First-principles data

[PBEsol ΔSCF on r2SCAN+rVV10 geometries] Ir(111), with a quarter layer of O in fcc hollows (2×2), surface Ir atom (bonded to H and 9 Ir; 1.2 Å below the adsorbate-free surface's top heavy atom; one of 3 alike) beside intact adsorbed Al(NMe2)3, coverage 0.98 per nm² (remark: its lab check passed, but had no case like this): Ir 4f7/2 binding energy (referenced to the Fermi level, calibrated to one measured line) = 60.35 eV, Ir 4f7/2 core-level shift with respect to the substrate line = -0.45 eV